Ga8P3As3Sb2 (space group Pm)
functional: r2SCAN meta-GGA
lattice constant a: 6.983 Å
lattice constant b: 4.035 Å
lattice constant c: 13.38 Å
density: 5.006 g/cm³
mean distance to the nearest neighbour: 2.422 Å
β of the conventional cell: 100.0 °

In$_3$GaTe$_2$Se$_2$ (space group F222), under uniaxial strain of +1% in the [001] direction
functional: r2SCAN meta-GGA
lattice constant a: 7.013 Å
lattice constant b: 11.56 Å
lattice constant c: 11.90 Å
density: 5.692 g/cm³
mean distance to the nearest neighbour: 2.888 Å
shortest distance from In to its first shell of neighbours: 2.626 Å

TiCo2Al (space group P4/mmm), -4.5% uniaxial strain along [001]
functional: DFT (PBEsol)
lattice constant a: 4.118 Å
lattice constant c: 2.768 Å
density: 6.817 g/cm³
mean distance to the nearest neighbour: 2.481 Å
shortest distance from Ti to its first shell of neighbours: 2.481 Å
longest distance from Ti to its first shell of neighbours: 2.481 Å

Nb$_2$Si$_3$C$_5$ (space group R3m), external pressure of 2 GPa
functional: DFT (PBEsol)
lattice constant a: 3.155 Å
lattice constant c: 40.45 Å
density: 4.715 g/cm³
mean distance to the nearest neighbour: 1.940 Å
shortest distance from Si to its first shell of neighbours: 1.891 Å
longest distance from Si to its first shell of neighbours: 1.919 Å

alpha-Al$_2$O$_3$, (0001) biaxial strain, ε = -3.6%
functional: DFT (PBE)
lattice constant a: 4.635 Å
lattice constant c: 13.35 Å
density: 4.090 g/cm³
mean distance to the nearest neighbour: 1.835 Å
shortest distance from O to its first shell of neighbours: 1.835 Å
longest distance from O to its first shell of neighbours: 1.957 Å
experiment: unstrained Al2O3 (sapphire, R-3c): a = 4.76, c = 12.99 Å; unstrained Al2O3 (α-Al2O3, R-3c): density 3.986 g/cm³ (298 K, X-ray density)

ZrPtS$_2$Se$_2$, freestanding sheet, +3% uniaxial strain along the shortest lattice vector
functional: r2SCAN meta-GGA
lattice constant a: 3.786 Å
lattice constant b: 6.059 Å
mean distance to the nearest neighbour: 2.473 Å
height between the outermost atoms: 3.146 Å
shortest distance from S to its first shell of neighbours: 2.421 Å
longest distance from S to its first shell of neighbours: 2.600 Å

TaNbSe$_3$ (space group P2$_1$/m), external pressure of 2 GPa
functional: DFT (PBE)
lattice constant a: 6.574 Å
lattice constant b: 3.405 Å
lattice constant c: 9.181 Å
density: 8.497 g/cm³
mean distance to the nearest neighbour: 2.576 Å
shortest distance from Se to its first shell of neighbours: 2.527 Å

Zn2Ta2O7 (space group C2/m)
functional: DFT (PBE)
remark: doubtful
lattice constant a: 6.788 Å

BaPbHf$_2$O$_6$ (space group P4/mmm), (001) biaxial strain, ε = -2.4%
functional: r2SCAN meta-GGA
lattice constant a: 5.734 Å
lattice constant c: 4.213 Å
density: 9.560 g/cm³
mean distance to the nearest neighbour: 2.211 Å
shortest distance from Ba to its first shell of neighbours: 2.867 Å
longest distance from Ba to its first shell of neighbours: 2.923 Å

CdGeAs$_2$ (space group Fdd2)
functional: DFT (PBE)
lattice constant a: 8.554 Å
lattice constant b: 8.556 Å
lattice constant c: 11.48 Å
density: 5.294 g/cm³
mean distance to the nearest neighbour: 2.531 Å
experiment: CdGeAs2 (chalcopyrite, I-42d): density 5.6 g/cm³ (pycnometric)

CdZnO$_2$ (space group Cm), (001) biaxial strain, ε = -0.75%
functional: DFT (PBE)
lattice constant a: 12.55 Å
lattice constant b: 3.418 Å
lattice constant c: 8.355 Å
density: 6.011 g/cm³
mean distance to the nearest neighbour: 2.067 Å
shortest distance from O to its first shell of neighbours: 2.003 Å

TaNb$_2$VO$_{10}$ (space group Pm), under uniaxial strain of +0.75% in the [100] direction
functional: r2SCAN+D3(BJ)
lattice constant a: 6.616 Å
lattice constant b: 3.741 Å
lattice constant c: 6.722 Å
density: 5.766 g/cm³
mean distance to the nearest neighbour: 1.817 Å
shortest distance from Ta to its first shell of neighbours: 1.810 Å

GeScSbTe$_4$ (space group R3m), (0001) biaxial strain, ε = -0.8%
functional: rev-vdW-DF2
lattice constant a: 4.153 Å
lattice constant c: 41.78 Å
density: 5.984 g/cm³
mean distance to the nearest neighbour: 2.905 Å
shortest distance from Te to its first shell of neighbours: 2.826 Å
longest distance from Te to its first shell of neighbours: 3.283 Å

Y$_2$NP (space group R$\bar{3}$m), under uniaxial strain of +0.8% in the [1$\bar{1}$00] direction
functional: DFT (PBEsol)
lattice constant a: 3.672 Å
lattice constant c: 18.48 Å
density: 5.171 g/cm³
mean distance to the nearest neighbour: 2.556 Å
shortest distance from Y to its first shell of neighbours: 2.496 Å
longest distance from Y to its first shell of neighbours: 2.737 Å

Ru$_5$Rh (space group P$\bar{3}$m1), (0001) biaxial strain, ε = +1.2%
functional: DFT (PBE)
lattice constant a: 2.756 Å
lattice constant c: 25.62 Å
density: 11.99 g/cm³
mean distance to the nearest neighbour: 2.648 Å
shortest distance from Rh to its first shell of neighbours: 2.694 Å
longest distance from Rh to its first shell of neighbours: 2.756 Å

B3Sb2As (space group Imm2)
functional: DFT (PBEsol)
lattice constant a: 3.592 Å
lattice constant b: 10.78 Å
lattice constant c: 5.088 Å
density: 5.915 g/cm³
mean distance to the nearest neighbour: 2.136 Å
shortest distance from B to its first shell of neighbours: 2.066 Å